a (1 0 0)-oriented orthorhombic Zn2BeO3 surface in Cmc2_1, orthorhombic was studied in r2SCAN+rVV10 (remark: from the mean of two faces 0.3 eV apart; about 0.6 eV less on a face of like energy), where its depth of the valence band maximum below the vacuum level in semilocal DFT equals 6.80 eV and its semi-local DFT electron affinity (EA) equals 4.15 eV.